First-principles data

According to r²SCAN, a substitutional Au impurity at the Zn site in B2 ZnYb [#221] (site fraction 1/16) (remark: doubtful) has a substitution energy of -1.2 eV. According to LDA, Ti₂C [#141] has a density of states within about 0.4 eV of the Fermi level of 0.538 states/eV per atom. At the PBEsol level, a substitutional Cd impurity at the In site (site 1 of 2) in In₃CuSc₁₂ [#123] (site fraction 1/6) (remark: doubtful) shows a density of states within about 0.4 eV of the Fermi level of 1.280 states/eV per atom and a net spin moment of the cell of 7.765 μB. According to PBEsol, a neutral missing Mg atom in MgLi₂Si [#216] (supercell of 64 atoms) (remark: doubtful: the moment doesn't fit the electron count, so bands are partly filled on this k-mesh) has a net spin moment of the cell of 1.747 μB and a largest spin moment on one atom of 0.071 μB. At the BEEF-vdW level, a (100) slab of ZnRuBaP [#129] (7.9 Å thick film) shows a density of states within about 0.2 eV of the Fermi level of 0.613 states/eV per atom. At the r2SCAN+rVV10 level, a (100) slab of SnHgTl₂Te₄ [#121] (16.8 Å thick film) (remark: doubtful: it includes the strain energy of another functional's geometry) shows a surface energy of 0.3 J/m². According to HSE06, the (100) surface of Cs2PbCl2Br2 [I4/mmm] (8.4 Å film) has a surface energy of 0.1 J/m². According to r²SCAN, a (100) slab of FeLaSi₂ [#63] (10.3 Å thick film) has a work function of 3.6 eV. At the r2SCAN+D3(BJ) level, a neutral missing O atom (5-fold site) in TcSrO₃ [#74] (30-atom host supercell, chemical potentials taken from the elemental phases) shows a formation energy of 4.2 eV. According to PBEsol, a (001) slab of spinel MnO₂ (6.0 Å thick film) (remark: not the ground state) has a surface energy of 1.1 J/m². According to PBEsol, NbTaN₂ [#187] has a bulk modulus of 351 GPa. According to r²SCAN, a (001) slab of Ag₆YMg₅ [#10] (7.1 Å thick film) has a work function of 3.9 eV. According to r²SCAN, Co₅USi₃ [#123] has a density of states within about 0.4 eV of the Fermi level of 0.727 states/eV per atom, a spin polarisation near the Fermi level of 40.32 % and a largest spin moment on one atom of 1.889 μB. According to r²SCAN, SnIn₄Ni₁₅ [#123] (remark: doubtful) has a bulk modulus of 175 GPa. According to r²SCAN, a (001) slab of Zn₂Fe [#141] (16.3 Å thick film) has a work function of 4.4 eV. At the WC level, a substitutional La impurity at the Ba site in InMg₆Ba₂ [#12] (site fraction 1/8) (remark: doubtful: it includes the strain energy of another functional's geometry) shows a substitution energy of 0.4 eV.